According to r²SCAN, RhIrPt in P4/nmm has a product of resistivity and electron mean free path along the least favourable axis of 6.02 ×10⁻¹⁶ Ω m².

At the r²SCAN level, La4Ni2Cu in Cc shows a per-atom electron population of the occupied La(5d) states of 2.4, a centre of gravity of the occupied La 5d states with respect to the Fermi energy of -1.69 eV, a per-atom electron population of the occupied La(4f) states of 0.2, a centre of gravity of the occupied La 4f states with respect to the Fermi energy of -1.51 eV, a per-atom electron population of the occupied Ni(3d) states of 8.8 and a centre of gravity of the occupied Ni 3d states with respect to the Fermi energy of -2.08 eV.

At the r²SCAN level, La₂CoPt₃As₄ in P4̄m2 shows a per-atom electron population of the occupied La(5d) states of 2.2, a centre of gravity of the occupied La 5d states with respect to the Fermi energy of -3.05 eV, a per-atom electron population of the occupied La(4f) states of 0.2, a centre of gravity of the occupied La 4f states with respect to the Fermi energy of -1.92 eV, a per-atom electron population of the occupied Co(3d) states of 7.8 and a centre of gravity of the occupied Co 3d states with respect to the Fermi energy of -2.22 eV.

According to r²SCAN, Sc₂AuZn₃ in Fmmm has a shortest Zn–Zn distance of 2.47 angstrom, a shortest Au–Zn distance of 2.58 angstrom, a shortest Sc–Zn distance of 2.94 angstrom and a shortest Sc–Au distance of 2.97 angstrom.

At the r2SCAN+U level, BaCaVO(PO₄)₂ in P2₁/c shows a calculated minimum direct band gap of 2.33 eV.

According to HSE, Cs₂TlCuF₆ in Fm3̄m has a calculated VBM–CBM gap of 1.70 eV.

According to r²SCAN, Sc₂PdZn₆ in C2/m has a product of resistivity and electron mean free path along the least favourable axis of 20.8 ×10⁻¹⁶ Ω m².

At the HSE level, Na₄FePtO₆ in C2 shows a calculated minimum direct band gap of 0.56 eV.

According to r²SCAN, Mn₂Cr₁₃S₂₀ in P1̄ has a net magnetization of 0.00 μ_B/atom.

According to r2SCAN+rVV10, C₁₄H₁₀N₆ in P1̄ has an elastic constant C24 of -4.0 GPa, an elastic constant C25 of -3.0 GPa, an elastic constant C26 of 5.0 GPa, an elastic constant C34 of 0.3 GPa, an elastic constant C35 of 0.3 GPa and an elastic constant C36 of 1.9 GPa.

According to r2SCAN+rVV10 shifted to the HSE06 gap, LiAg3HfTe4 in P-43m has a refractive index in the long-wavelength limit of 2.65, an electronic contribution to the dielectric constant of 7.02, a real part of the complex refractive index at 589 nm of 2.95, an energy at which direct absorption first reaches 1 per micrometre of 2.73 eV, a calculated onset–gap separation (E_onset − E_gap) of 0.39 eV and an energy at which direct absorption first reaches 10 per micrometre of 2.98 eV.

According to r2SCAN + SOC, Ag₂ZnAlF₇ weberite has a band gap Eg including spin-orbit coupling (r2SCAN) of 2.20 eV.

According to r²SCAN, Sc₅W₂C₇ in Cmmm has an average interband ε₂ between 800 and 2500 nm of 17.

According to r²SCAN, Sr₂Ir₄Ga₃Sn in P4̄m2 has an optical dielectric constant (real part, 633 nm) of -4.2 and an imaginary relative permittivity (2nk) at 633 nm of 24.

According to r2SCAN+rVV10, C₁₅H₁₅NO₃ in P2₁ has a cell volume per atom of 8.9 Å³ per atom.

According to r²SCAN, Ba₂AuZn₃ in Fmmm has a reflectance at 450 nm of 58 %, a reflectance at 550 nm of 66 %, a reflectance at 633 nm of 67 % and a reflectance at 650 nm of 67 %.

According to r2SCAN+rVV10, Ce5AmP6 in C2/m has a shortest Ce–P distance of 2.93 angstrom and a shortest Am–P distance of 2.94 angstrom.

At the r2SCAN+rVV10 level, LaY₂Sb₃ in Immm shows a volume-specific absorption cross-section σ_abs/V of a small sphere in H₂O (400–700 nm) of 12 μm²/μm³ and a volume-specific absorption cross-section σ_abs/V of a small sphere in H₂O (700–1350 nm) of 4.7 μm²/μm³.

At the r²SCAN level, Dy₄Ir₇Ge₆ in Im3̄m shows an interband imaginary permittivity ε″ at 0.5 eV of 31, an interband imaginary permittivity ε″ at 0.75 eV of 19, an interband imaginary permittivity ε″ at 1 eV of 5.0, an interband imaginary permittivity ε″ at 1.25 eV of 8.5, an interband imaginary permittivity ε″ at 1.5 eV of 11 and an interband imaginary permittivity ε″ at 2 eV of 17.

At the r²SCAN level, HfRuZn₄ in F4̄3m shows an Eg (r2SCAN, no SOC) of 0.45 eV.

According to r²SCAN, TiTa₂Te₄ in C2/m has a cell volume per atom of 24.4 Å³ per atom.

At the r²SCAN level, Ba₂Mg₄GaSi₃ in P4̄m2 shows a principal EFG component Vzz at the Ba site of 4.24 ×10²¹ V/m², a quadrupole asymmetry parameter for barium of 0.43, an absolute value of the nuclear quadrupole coupling constant of barium of 24.2 MHz, a highest Ba NQR frequency of 12.5 MHz, a principal EFG component Vzz at the Ga site of -13.0 ×10²¹ V/m² and a quadrupole asymmetry parameter for gallium of 0.00.

At the r²SCAN level, PrAu₂Al₂ in P4/nmm shows an interband imaginary permittivity ε″ at 0.5 eV of 53, an interband imaginary permittivity ε″ at 0.75 eV of 30, an interband imaginary permittivity ε″ at 1 eV of 29, an interband imaginary permittivity ε″ at 1.25 eV of 26, an interband imaginary permittivity ε″ at 1.5 eV of 18 and an interband imaginary permittivity ε″ at 2 eV of 11.

When WO3 (P21/c) is measured, the bulk modulus is 27 GPa. At the r²SCAN level, WO3 in P212121 shows a bulk modulus of 43 GPa.

According to r2SCAN shifted to the HSE06 gap, BaGa₂Ge₂O₈ in C2/c has a refractive index in the long-wavelength limit of 1.66, an electronic contribution to the dielectric constant of 2.77, a real part of the complex refractive index at 589 nm of 1.68, an optical anisotropy Δn in the long-wavelength limit of 0.030, a birefringence value (Δn) at λ = 589 nm of 0.031 and an Abbe number of 49.

According to r²SCAN, CaRh₄Sb₂ in P4₂/mnm has an average Bader volume of Ca of 13.7 Å³, an average Bader volume of Rh of 18.3 Å³ and an average Bader volume of Sb of 21.1 Å³.

At the r²SCAN level, LaY₃Mg₂ in P4/mmm shows a volume-specific absorption cross-section σ_abs/V of a small sphere in H₂O (400–700 nm) of 19 μm²/μm³ and a volume-specific absorption cross-section σ_abs/V of a small sphere in H₂O (700–1350 nm) of 6.3 μm²/μm³.

At the r²SCAN level, La₂Rh₄SnP₃ in P4̄m2 shows a reflectance at 450 nm of 44 %, a reflectance at 550 nm of 46 %, a reflectance at 633 nm of 48 % and a reflectance at 650 nm of 48 %.

At the r²SCAN level, Zr₆Rh₂N in P2₁/c shows a product of resistivity and electron mean free path along the least favourable axis of 44.0 ×10⁻¹⁶ Ω m².

At the r²SCAN level, La2Pt4GeSb3 in P-4m2 shows a La 5d PDOS at EF (states/eV/La atom) of 0.49, a La 4f PDOS at EF (states/eV/La atom) of 0.12, a Pt 5d PDOS at EF (states/eV/Pt atom) of 0.28, a Ge 4s PDOS at EF (states/eV/Ge atom) of 0.11, a Ge 4p PDOS at EF (states/eV/Ge atom) of 0.34 and a Sb 5s PDOS at EF (states/eV/Sb atom) of 0.053.

At the r²SCAN level, Na₅ErMo₄O₁₆ in I4₁/a shows an average Bader volume of Na of 8.8 Å³, an average Bader volume of Er of 12.2 Å³, an average Bader volume of Mo of 10.2 Å³ and an average Bader volume of O of 16.5 Å³.

According to r²SCAN, La₃AuC in P2₁/m has a cell volume per atom of 27.6 Å³ per atom.